Computed values

At the DFT (PBEsol) level, Cr at the (11$\bar{2}$4)[1$\bar{1}$00] symmetric tilt grain boundary of hcp Ru (1 solute atom per 0.65 nm²) (remark: the same calculation in r2SCAN missed its lab check) shows an E$_{seg}$,min (from a bulk Ru substitutional site, negative if bound) of -0.42 eV.